Compound  System  Theory  Remark  Result
hydroxylated monoclinic ZrO2(-111), with 4.5 bridging OH per nm²  surface Zr atom (bonded to 6 O, and to O of the adsorbate; 1.7 Å below the adsorbate-free surface's top heavy atom) beside intact adsorbed BuOH, coverage 0.75 per nm²  HSE06 ΔSCF on r²SCAN+rVV10 geometries  its lab check passed, but had no case like this; a bond of the surface opens; less sure for a transition metal in a compound  core-level Zr 3d5/2 binding-energy shift (relative to the substrate's own line) 0.06 eV
amorphous Al2O3 with 7.2 OH per nm²  Zr atom (in C12H33N4Zr; bonded to 4 N, and to O of the surface) of reacted Zr(NEtMe)4 (turned into C12H33N4Zr (with H from the slab, on O)), coverage 0.45 per nm²  HSE06 ΔSCF on r²SCAN+rVV10 geometries  not checked against measurements; one small patch, and a learned potential made the glass; the surface is metastable, as it has a lower form; other products may be lower; less sure for a transition metal in a compound  core-level Zr 3d5/2 binding-energy shift (relative to Zr bonded to 4 N in gaseous Zr(NEtMe)4) 0.62 eV
clean Ge(100)-p(2×2) surface with asymmetric dimers  Zr atom (bonded to 4 N, and to 2 Ge of the surface) of intact adsorbed Zr(NMe2)4, coverage = 0.78/nm2  PBEsol ΔSCF on r²SCAN+rVV10 geometries  not checked against measurements; less sure, as electrons probably drifted into a level that the hole pulls down; less sure for a transition metal in a compound  core-level Zr 3d5/2 binding-energy shift (relative to Zr bonded to 4 N in gaseous Zr(NMe2)4) 0.44 eV
hydroxylated m-HfO2(001) at a bridging OH coverage of 7.6 nm⁻²  Zr atom (in C11H24N3Zr; bonded to 3 N and 2 C, and to 2 O of the surface) of reacted ZrCp(NMe2)3 (turned into C11H24N3Zr (with H from the slab, on Hf and O)), coverage = 0.95/nm2  r²SCAN ΔSCF on r²SCAN+rVV10 geometries  not checked against measurements; other products may be lower; less sure for a transition metal in a compound  core-level Zr 3d5/2 binding-energy shift (relative to Zr bonded to 3 N and 5 C in gaseous ZrCp(NMe2)3) 0.55 eV; initial-state part of the Zr 3d5/2 shift (relative to Zr bonded to 3 N and 5 C in gaseous ZrCp(NMe2)3) 1.61 eV; final-state (screening) part of the Zr 3d5/2 shift (relative to Zr bonded to 3 N and 5 C in gaseous ZrCp(NMe2)3) -1.06 eV
α-cristobalite SiO2(101) with 4.9 single silanols per nm²  Zr atom (in a molecule with no bond to the surface; bonded to 4 N) of intact adsorbed Zr(NEtMe)4, coverage 0.61 per nm²  r²SCAN ΔSCF on r²SCAN+rVV10 geometries  not checked against measurements; at best metastable, as a reacted form is lower; less sure for a transition metal in a compound  core-level Zr 3d5/2 binding-energy shift (relative to Zr bonded to 4 N in gaseous Zr(NEtMe)4) 0.31 eV; initial-state part of the Zr 3d5/2 shift (relative to Zr bonded to 4 N in gaseous Zr(NEtMe)4) 0.84 eV; final-state (screening) part of the Zr 3d5/2 shift (relative to Zr bonded to 4 N in gaseous Zr(NEtMe)4) -0.53 eV
OH-terminated anatase TiO2(001) (4.7 terminal OH nm⁻²)  Zr atom (in Cl3Zr; bonded to 3 Cl, and to 2 O of the surface) of the adsorbed product of the step O-H* + ZrCl4 → O-ZrCl3* + HCl, coverage = 0.78/nm2  r²SCAN ΔSCF on r²SCAN+rVV10 geometries  not checked against measurements; the real surface's full reconstruction is left out; the product may have lower forms; less sure for a transition metal in a compound  core-level Zr 3d5/2 binding-energy shift (relative to Zr bonded to 4 Cl in gaseous ZrCl4) -1.69 eV; initial-state part of the Zr 3d5/2 shift (relative to Zr bonded to 4 Cl in gaseous ZrCl4) -0.57 eV; final-state (screening) part of the Zr 3d5/2 shift (relative to Zr bonded to 4 Cl in gaseous ZrCl4) -1.12 eV